r2SCAN+rVV10 predicts that AlInSe3 quintuple layer of α-In2Se3 type (Se-In-Se-Al-Se from the top) (uniform switching at fixed lattice from fourfold-below, sixfold-above, s = path length summed over all atoms, polar form having its fourfold metal below) (remark: not checked against measurements) has a middle-anion height above the mean metal plane at s = 0.35 Å of 0.27 Å, a middle-anion height above the mean metal plane at s = 0.71 Å of 0.24 Å, a middle-anion height above the mean metal plane at s = 1.07 Å of 0.19 Å, a middle-anion height above the mean metal plane at s = 1.43 Å of 0.13 Å, a middle-anion height above the mean metal plane at s = 1.8 Å of 0.06 Å and a middle-anion height above the mean metal plane at s = 2.16 Å of -0.02 Å.